Relaxed structures from a DFT study of S on Sb's site at the Sb core of the 30° Shockley partial in GaSb (F-43m)

They can include metastable forms and reference structures, such as a clean host or a free molecule. Learned potentials proposed many of the starting structures, and made any amorphous part.

The defect in the dipole's cell (Ga288SSb287, charge +1), relaxed in r2SCAN:
576
Lattice="23.1983 -21.2788 1.0439 21.9976 21.2788 -0.9209 0 0 17.3492" pbc="T T T"
Sb 13.517 10.171 -0.386
Ga 31.081 11.1 -0.313
Sb 18.592 6.627 -0.199
Sb 26.131 6.632 -0.166
Ga 21.104 7.506 -0.164
Ga 28.626 7.52 -0.222
Sb 21.084 10.165 -0.18
Sb 28.598 10.177 -0.23
Ga 16.039 11.046 -0.249
Ga 23.592 11.049 -0.176
Sb 16.07 13.713 -0.218
Ga 26.109 14.599 -0.175
Sb 23.706 3.087 -0.078
Ga 18.649 3.969 -0.123
Ga 26.2 3.976 -0.105
Sb 23.605 13.709 -0.138
Ga 18.591 14.591 -0.147
Sb 18.661 17.251 -0.053
Sb 26.152 17.255 -0.094
Ga 21.183 18.15 -0.029
Ga 16.283 0.434 0.075
Ga 23.826 0.431 0.054
Sb 13.79 -0.478 0.152
Ga 14.003 -3.117 0.285
Ga 29.068 -3.098 0.267
Sb 31.696 -7.509 0.436
Sb 34.229 -3.882 0.436
Ga 11.55 -6.614 0.502
Ga 34.213 -6.569 0.537
Sb 11.514 -3.953 0.484
Sb 9.074 -7.539 0.635
Ga 6.657 -3.141 0.741
Ga 36.774 -3.041 0.931
Sb 6.896 -0.484 0.917
Ga 4.412 0.449 1.035
Sb 44.588 -0.462 1.199
Ga 42.115 0.446 1.263
Sb 4.607 3.107 1.306
Sb 36.938 -0.396 1.419
Ga 7.165 3.951 1.384
Sb 7.201 6.621 1.492
Ga 37.32 4.057 1.627
Sb 37.358 6.697 1.666
Ga 9.728 7.491 1.69
Sb 12.27 2.973 1.839
Sb 34.835 3.219 1.831
Ga 32.363 7.578 1.799
Sb 32.34 10.219 1.823
Ga 12.258 11.091 1.754
Ga 14.806 3.905 1.95
Sb 14.779 6.585 1.864
Sb 29.888 6.643 1.935
Sb 17.299 10.154 1.932
Ga 27.351 11.063 1.948
Ga 29.949 3.985 2.006
Sb 22.371 6.627 2.012
Ga 17.3 7.484 1.954
Ga 24.875 7.512 2.003
Sb 24.85 10.171 1.989
Ga 19.815 11.04 1.984
Sb 19.841 13.705 2.024
Sb 27.354 13.722 1.983
Ga 22.353 14.593 2.038
Sb 32.523 -0.439 2.13
Sb 19.931 3.089 2.064
Sb 27.463 3.091 2.066
Ga 22.435 3.969 2.076
Sb 22.418 17.254 2.13
Ga 24.93 18.154 2.101
Sb 25.129 -0.455 2.212
Ga 20.055 0.436 2.227
Ga 27.622 0.435 2.169
Sb 17.556 -0.45 2.259
Ga 12.447 0.33 2.325
Sb 20.269 -18.167 2.389
Ga 22.774 -17.269 2.352
Sb 22.842 -14.613 2.439
Ga 25.354 -13.729 2.449
Ga 22.835 -6.644 2.443
Sb 22.771 -3.988 2.37
Ga 17.729 -3.102 2.387
Ga 25.275 -3.11 2.376
Ga 17.853 -13.707 2.5
Sb 17.857 -11.056 2.524
Sb 25.377 -11.07 2.479
Ga 20.357 -10.177 2.478
Ga 27.895 -10.196 2.526
Sb 20.332 -7.523 2.457
Sb 27.884 -7.535 2.497
Ga 15.303 -6.644 2.528
Sb 15.243 -3.992 2.466
Sb 30.356 -3.983 2.478
Ga 32.864 -3.057 2.532
Ga 12.835 -10.165 2.641
Ga 30.399 -6.645 2.578
Sb 32.946 -11.105 2.688
Sb 12.803 -7.51 2.651
Sb 35.478 -7.506 2.741
Ga 10.317 -3.043 2.703
S 10.319 -0.684 2.669
Ga 34.81 0.706 2.668
Ga 7.855 -6.66 2.833
Sb 7.854 -4.003 2.907
Ga 38.009 -6.659 2.982
Sb 38.066 -3.995 3.075
Ga 8.222 0.362 3.101
Ga 40.614 -3.131 3.165
Sb 3.123 -0.457 3.182
Ga 0.632 0.45 3.269
Sb 40.886 -0.475 3.412
Ga 38.418 0.391 3.522
Sb 8.468 3.017 3.551
Sb 38.543 3.082 3.739
Ga 36.108 7.583 3.842
Ga 11.002 3.892 3.947
Sb 10.994 6.577 3.9
Ga 33.629 4.176 3.988
Sb 33.59 6.785 3.98
Ga 13.513 7.492 4.007
Sb 13.517 10.173 3.95
Ga 31.093 11.065 4.02
Sb 18.587 6.621 4.138
Ga 28.633 7.522 4.11
Sb 28.598 10.175 4.106
Ga 16.037 11.054 4.088
Sb 16.061 13.723 4.121
Sb 16.131 3.074 4.159
Sb 31.211 3.094 4.158
Ga 18.647 3.963 4.211
Ga 26.201 3.969 4.229
Sb 26.138 6.627 4.167
Ga 21.1 7.502 4.171
Sb 21.082 10.162 4.155
Ga 23.59 11.048 4.16
Sb 23.604 13.707 4.198
Ga 18.584 14.594 4.194
Ga 26.108 14.597 4.168
Ga 31.281 0.41 4.308
Sb 23.708 3.086 4.254
Sb 18.647 17.255 4.295
Sb 26.151 17.255 4.255
Ga 21.168 18.152 4.309
Sb 21.369 -0.451 4.382
Sb 28.811 -0.456 4.389
Ga 16.253 0.427 4.41
Ga 23.862 0.431 4.366
Sb 24.017 -18.163 4.512
Ga 26.544 -17.274 4.521
Ga 21.501 -3.105 4.524
Sb 13.748 -0.491 4.533
Ga 19.025 -17.273 4.572
Sb 26.61 -14.615 4.617
Ga 21.591 -13.727 4.612
Sb 21.608 -11.069 4.643
Ga 24.115 -10.187 4.643
Sb 24.096 -7.53 4.62
Ga 26.608 -6.656 4.649
Ga 19.072 -6.643 4.623
Sb 19.007 -3.989 4.551
Sb 26.549 -3.998 4.567
Ga 29.055 -3.103 4.609
Sb 19.09 -14.615 4.65
Ga 29.137 -13.741 4.687
Sb 29.165 -11.073 4.709
Ga 16.604 -10.175 4.699
Sb 16.576 -7.526 4.681
Ga 14 -3.132 4.653
Sb 14.108 -11.056 4.778
Ga 31.689 -10.186 4.829
Sb 31.701 -7.507 4.772
Ga 11.547 -6.637 4.842
Sb 34.247 -3.884 4.769
Ga 34.221 -6.571 4.871
Sb 11.513 -3.972 4.875
Sb 9.075 -7.566 4.981
Ga 6.654 -3.131 5.128
Ga 36.814 -3.084 5.247
Ga 34.892 0.701 5.182
Sb 6.902 -0.475 5.275
Ga 4.411 0.451 5.348
Sb 44.543 -0.458 5.54
Ga 42.055 0.446 5.633
Sb 4.601 3.106 5.641
Sb 37.175 -0.465 5.702
Ga 7.156 3.947 5.706
Sb 7.2 6.62 5.811
Ga 37.343 4.064 5.914
Sb 37.365 6.702 5.985
Ga 9.724 7.492 6.032
Sb 34.874 3.2 6.079
Ga 12.256 11.091 6.092
Sb 12.318 3.012 6.198
Sb 14.795 6.61 6.207
Ga 32.355 7.58 6.185
Sb 32.34 10.216 6.185
Ga 14.839 3.941 6.298
Ga 29.94 3.986 6.305
Sb 22.37 6.623 6.345
Sb 29.88 6.642 6.275
Ga 17.314 7.499 6.293
Ga 24.872 7.502 6.334
Sb 17.305 10.163 6.266
Sb 24.839 10.157 6.325
Ga 19.821 11.042 6.32
Ga 27.338 11.036 6.288
Sb 27.327 13.687 6.327
Sb 32.742 -0.381 6.414
Sb 19.938 3.087 6.397
Sb 27.456 3.088 6.405
Ga 22.439 3.966 6.411
Sb 19.843 13.703 6.357
Ga 22.353 14.593 6.373
Ga 24.916 18.157 6.44
Sb 17.619 -0.459 6.546
Ga 20.103 0.435 6.529
Ga 27.575 0.433 6.545
Sb 22.41 17.252 6.462
Sb 25.097 -0.459 6.566
Sb 20.257 -18.166 6.73
Ga 22.767 -17.269 6.691
Sb 22.768 -3.99 6.706
Ga 17.754 -3.111 6.716
Ga 25.27 -3.113 6.713
Sb 22.837 -14.611 6.776
Ga 17.859 -13.705 6.828
Ga 25.351 -13.726 6.784
Sb 25.378 -11.065 6.816
Ga 20.357 -10.178 6.813
Sb 20.331 -7.524 6.793
Sb 27.893 -7.524 6.834
Ga 22.833 -6.646 6.78
Sb 15.277 -4.017 6.801
Sb 30.378 -3.96 6.81
Ga 12.542 0.397 6.759
Sb 17.859 -11.056 6.857
Ga 27.897 -10.188 6.866
Ga 15.323 -6.668 6.86
Ga 30.411 -6.628 6.912
Ga 32.893 -3.018 6.854
Sb 32.944 -11.105 7.026
Ga 12.851 -10.216 6.961
Sb 12.838 -7.577 6.953
Sb 35.472 -7.506 7.082
Ga 7.822 -6.718 7.175
Ga 10.311 -3.243 7.151
Ga 38.001 -6.656 7.331
Sb 7.822 -4.081 7.27
Sb 38.046 -3.99 7.44
Ga 40.587 -3.116 7.511
Sb 3.104 -0.452 7.492
Ga 0.631 0.455 7.572
Ga 7.95 0.462 7.55
Sb 10.299 -0.672 7.822
Sb 40.769 -0.45 7.791
Ga 38.279 0.488 7.949
Sb 8.399 3.077 7.912
Sb 38.508 3.15 8.089
Sb 10.986 6.573 8.241
Ga 36.116 7.553 8.179
Ga 10.981 3.885 8.287
Ga 33.643 4.008 8.302
Sb 33.626 6.664 8.307
Ga 13.508 7.495 8.346
Sb 13.515 10.174 8.287
Sb 28.592 10.158 8.446
Ga 16.039 11.048 8.424
Ga 31.076 11.071 8.363
Sb 16.167 3.081 8.497
Sb 31.175 3.119 8.486
Ga 18.668 3.977 8.548
Sb 18.601 6.633 8.476
Sb 26.128 6.625 8.507
Ga 21.11 7.508 8.509
Ga 28.624 7.506 8.451
Sb 21.083 10.166 8.494
Ga 23.589 11.046 8.499
Sb 16.067 13.714 8.454
Sb 23.593 13.704 8.538
Ga 18.588 14.592 8.525
Ga 26.093 14.59 8.508
Ga 31.401 0.475 8.558
Sb 23.706 3.083 8.593
Ga 26.2 3.97 8.567
Sb 26.125 17.246 8.593
Sb 18.652 17.253 8.618
Ga 21.17 18.152 8.641
Sb 21.353 -0.454 8.726
Sb 28.905 -0.447 8.691
Ga 16.448 0.44 8.729
Ga 23.837 0.428 8.715
Sb 24.016 -18.162 8.846
Sb 14.003 -0.487 8.818
Ga 19.018 -17.267 8.915
Ga 26.54 -17.267 8.859
Sb 19.013 -3.994 8.891
Sb 26.554 -3.988 8.903
Ga 21.504 -3.107 8.863
Ga 29.066 -3.099 8.941
Sb 19.082 -14.608 8.991
Sb 26.608 -14.61 8.951
Ga 29.14 -13.754 9.02
Ga 21.586 -13.724 8.951
Sb 21.606 -11.065 8.982
Sb 29.166 -11.081 9.044
Ga 16.602 -10.192 9.038
Ga 24.114 -10.184 8.98
Sb 16.578 -7.542 9.023
Sb 24.098 -7.524 8.958
Ga 19.071 -6.649 8.962
Ga 26.612 -6.648 8.986
Ga 14.034 -3.15 8.977
Sb 14.106 -11.082 9.12
Sb 31.695 -7.506 9.111
Sb 34.229 -3.879 9.11
Ga 31.686 -10.185 9.167
Ga 11.611 -6.822 9.172
Ga 34.213 -6.567 9.211
Sb 11.622 -4.212 9.189
Sb 9.079 -7.577 9.319
Ga 6.616 -3.124 9.456
Ga 36.775 -3.039 9.605
Sb 6.658 -0.453 9.653
Ga 4.221 0.475 9.731
Sb 44.574 -0.459 9.851
Ga 42.104 0.448 9.925
Sb 4.573 3.117 9.991
Sb 36.945 -0.393 10.092
Ga 7.137 3.97 10.08
Sb 7.188 6.635 10.168
Ga 37.319 4.063 10.305
Sb 37.354 6.703 10.346
Ga 9.722 7.494 10.373
Ga 12.256 11.094 10.429
Sb 12.362 3.033 10.514
Sb 34.834 3.22 10.507
Sb 14.81 6.629 10.538
Ga 32.361 7.563 10.475
Sb 32.344 10.2 10.499
Ga 14.866 3.966 10.626
Sb 29.885 6.633 10.611
Ga 17.325 7.512 10.629
Sb 17.308 10.173 10.607
Ga 27.341 11.041 10.622
Sb 19.945 3.091 10.739
Sb 27.459 3.087 10.741
Ga 22.443 3.971 10.75
Ga 29.946 3.978 10.682
Sb 22.374 6.626 10.686
Ga 24.874 7.505 10.677
Sb 24.842 10.16 10.664
Ga 19.822 11.05 10.659
Sb 19.836 13.71 10.699
Sb 27.336 13.692 10.657
Ga 22.345 14.594 10.714
Sb 10.363 -0.685 10.79
Sb 32.523 -0.437 10.807
Ga 27.614 0.431 10.846
Sb 22.394 17.253 10.806
Ga 24.896 18.153 10.779
Sb 17.66 -0.457 10.924
Sb 25.118 -0.455 10.891
Ga 20.129 0.44 10.896
Ga 22.765 -17.266 11.024
Sb 22.77 -3.986 11.047
Ga 12.747 0.424 10.952
Sb 20.261 -18.166 11.061
Sb 22.838 -14.61 11.111
Ga 25.35 -13.726 11.121
Sb 20.329 -7.522 11.136
Ga 22.833 -6.644 11.119
Sb 15.289 -4.018 11.141
Ga 17.765 -3.112 11.058
Ga 25.274 -3.11 11.052
Ga 17.852 -13.708 11.177
Sb 17.855 -11.058 11.203
Sb 25.374 -11.067 11.153
Ga 20.355 -10.177 11.154
Ga 27.893 -10.197 11.201
Sb 27.882 -7.534 11.171
Ga 15.328 -6.67 11.2
Sb 30.354 -3.981 11.154
Ga 32.864 -3.056 11.207
Ga 12.864 -10.251 11.321
Sb 12.861 -7.623 11.332
Ga 30.397 -6.643 11.254
Ga 10.36 -3.286 11.323
Ga 34.814 0.706 11.343
Sb 32.944 -11.103 11.363
Sb 35.478 -7.504 11.415
Ga 7.83 -6.698 11.506
Sb 7.844 -4.058 11.576
Ga 38.009 -6.657 11.657
Sb 38.066 -3.994 11.75
Ga 40.612 -3.128 11.841
Ga 8.081 0.408 11.776
Sb 3.006 -0.457 11.878
Ga 0.546 0.458 11.954
Sb 40.894 -0.473 12.089
Ga 38.424 0.393 12.199
Sb 8.446 3.039 12.231
Sb 38.542 3.086 12.417
Ga 36.11 7.579 12.538
Ga 11.013 3.873 12.616
Sb 10.997 6.565 12.569
Sb 13.517 10.178 12.624
Ga 33.629 4.174 12.667
Sb 33.591 6.783 12.66
Ga 13.513 7.498 12.679
Ga 31.093 11.057 12.692
Sb 16.161 3.087 12.834
Sb 31.21 3.093 12.835
Sb 18.6 6.633 12.813
Sb 26.136 6.625 12.844
Ga 21.109 7.509 12.846
Ga 28.632 7.517 12.786
Sb 21.085 10.167 12.83
Sb 28.597 10.168 12.779
Ga 23.591 11.049 12.835
Ga 16.038 11.058 12.764
Sb 16.06 13.726 12.798
Ga 26.1 14.597 12.837
Sb 23.706 3.085 12.933
Ga 18.664 3.976 12.886
Ga 26.199 3.968 12.906
Sb 23.6 13.708 12.871
Ga 18.583 14.596 12.872
Sb 26.146 17.253 12.915
Ga 31.279 0.41 12.985
Sb 18.643 17.257 12.974
Ga 21.162 18.153 12.992
Sb 28.806 -0.455 13.067
Sb 21.368 -0.449 13.087
Ga 16.385 0.439 13.059
Ga 23.86 0.431 13.057
Sb 23.997 -18.161 13.189
Ga 26.521 -17.261 13.203
Sb 19.013 -3.987 13.24
Sb 26.546 -3.998 13.244
Ga 21.506 -3.103 13.207
Sb 13.927 -0.466 13.162
Ga 19.025 -17.272 13.25
Sb 19.089 -14.614 13.329
Sb 26.6 -14.605 13.294
Ga 21.59 -13.727 13.29
Sb 21.605 -11.067 13.321
Ga 24.113 -10.187 13.32
Sb 24.093 -7.528 13.298
Ga 26.606 -6.656 13.326
Ga 19.072 -6.642 13.307
Ga 14.016 -3.125 13.289
Ga 29.053 -3.102 13.286
Ga 29.13 -13.738 13.369
Sb 29.163 -11.07 13.386
Ga 16.604 -10.177 13.382
Sb 16.578 -7.527 13.371
Sb 31.7 -7.506 13.447
Sb 34.247 -3.884 13.445
Sb 14.11 -11.062 13.492
Ga 31.687 -10.185 13.506
Ga 11.594 -6.725 13.486
Ga 34.221 -6.571 13.547
Sb 11.574 -4.096 13.504
Sb 9.089 -7.579 13.642
Ga 6.641 -3.111 13.772
Ga 36.816 -3.084 13.924
Sb 6.774 -0.449 13.945
Ga 34.897 0.699 13.857
Ga 4.313 0.457 14.016
Sb 44.529 -0.457 14.25
Ga 42.045 0.444 14.327
Sb 4.585 3.107 14.31
Sb 37.18 -0.466 14.379
Ga 7.148 3.946 14.386
Sb 7.196 6.619 14.492
Ga 37.345 4.063 14.597
Sb 37.367 6.701 14.677
Ga 9.726 7.485 14.701
Sb 10.222 -0.619 14.792
Sb 34.875 3.198 14.757
Ga 12.256 11.089 14.767
Sb 12.349 3.016 14.854
Sb 14.805 6.626 14.874
Ga 32.356 7.587 14.863
Sb 17.31 10.171 14.941
Sb 32.339 10.226 14.863
Ga 14.845 3.962 14.96
Ga 29.94 3.989 14.983
Sb 22.371 6.625 15.023
Sb 29.881 6.647 14.952
Ga 17.32 7.509 14.964
Ga 24.873 7.505 15.011
Sb 24.843 10.162 15
Ga 19.825 11.047 14.996
Ga 27.342 11.045 14.958
Sb 19.848 13.708 15.034
Sb 27.338 13.698 14.989
Ga 22.358 14.596 15.049
Sb 32.744 -0.381 15.088
Sb 19.934 3.09 15.079
Sb 27.456 3.091 15.082
Ga 22.437 3.968 15.091
Sb 22.42 17.256 15.137
Ga 24.928 18.159 15.106
Ga 20.082 0.437 15.239
Ga 27.573 0.434 15.226
Sb 25.093 -0.458 15.254
Sb 17.59 -0.448 15.274
Ga 12.566 0.378 15.281
Sb 20.254 -18.167 15.409
Ga 22.762 -17.268 15.372
Sb 22.765 -3.988 15.39
Ga 17.744 -3.101 15.398
Ga 25.269 -3.112 15.393
Sb 22.836 -14.611 15.455
Ga 17.859 -13.703 15.509
Ga 25.349 -13.724 15.466
Sb 17.857 -11.053 15.542
Sb 25.378 -11.064 15.493
Ga 20.357 -10.176 15.494
Ga 27.897 -10.189 15.544
Sb 20.328 -7.521 15.478
Sb 27.893 -7.524 15.51
Ga 15.31 -6.648 15.54
Ga 22.831 -6.645 15.46
Sb 15.262 -3.996 15.469
Sb 30.378 -3.96 15.485
Ga 32.893 -3.018 15.529
Ga 30.411 -6.628 15.587
Ga 10.311 -3.089 15.641
Sb 32.945 -11.11 15.699
Ga 12.842 -10.179 15.67
Sb 12.817 -7.531 15.679
Sb 35.473 -7.508 15.758
Ga 7.833 -6.694 15.824
Sb 7.859 -4.058 15.89
Ga 38.001 -6.657 16.009
Sb 38.046 -3.99 16.118
Ga 8.21 0.399 16.125
Ga 40.588 -3.118 16.193
Sb 3.125 -0.454 16.204
Ga 0.647 0.451 16.281
Sb 40.768 -0.454 16.483
Ga 38.279 0.482 16.631
Sb 8.42 3.045 16.565
Sb 38.512 3.142 16.767
Ga 10.972 3.877 16.927
Sb 10.993 6.567 16.907
Ga 36.111 7.571 16.864
Ga 33.644 4.013 16.978
Sb 33.626 6.67 16.984
Ga 13.509 7.49 17.016
Ga 31.405 0.477 17.231
Sb 16.139 3.08 17.168
Sb 31.177 3.121 17.161
Sb 21.334 -0.451 17.426
Sb 28.911 -0.447 17.365
Sb 24.023 -18.163 17.524
Ga 26.547 -17.271 17.534
Ga 21.492 -3.105 17.545
Ga 19.02 -17.269 17.594
Sb 26.612 -14.613 17.63
Ga 21.588 -13.725 17.63
Sb 24.102 -7.525 17.634
Ga 19.062 -6.641 17.643
Sb 18.996 -3.986 17.576
Sb 26.557 -3.989 17.578
Sb 19.085 -14.61 17.668
Ga 29.144 -13.755 17.7
Sb 21.609 -11.066 17.658
Sb 29.168 -11.083 17.722
Ga 16.595 -10.177 17.718
Ga 24.117 -10.184 17.657
Sb 16.564 -7.524 17.705
Ga 26.614 -6.649 17.661
Sb 14.097 -11.058 17.816
Ga 31.688 -10.189 17.84
